crystal  system  theory  remark  segregation energy from interstitial solution in bulk rhodium to the energetically most favourable site (negative if bound) [eV]
H at the coincidence interface of Rh(111) with N-terminated wurtzite AlN(000-1)  one solute atom per 0.75 nm², matched at 4:3 surface cells, rotated by 30°, AlN strained by -0.1% and -0.1%  RPBE  not checked against measurements; an idealized interface, with no sites tried inside the AlN  -0.13